We ran r2SCAN meta-GGA on a (100) slab of NaZnSb (sodium zinc antimonide) (P4/nmm) (film 6.6 angstroms in thickness) and found that its electron affinity is 3.4 eV.
When a (100) slab of GeSi4 (C2/m) (d_slab = 11.3 Å, hydrogen termination) is calculated with DFT (PBEsol), the electron affinity is 3.7 eV.